Computed values

| Compound | Symmetry | System | Functional | Remark | Highest phonon wavenumber at q = 0 (without LO–TO splitting) [cm^-1] |
|---|---|---|---|---|---|
| SrMg | #221 | - | PBE+D3(BJ) | without LO-TO splitting | 176 |
| cubic SrHfO3 | - | +1.6% uniaxial strain along [110] | PBE | without LO-TO splitting | 569 |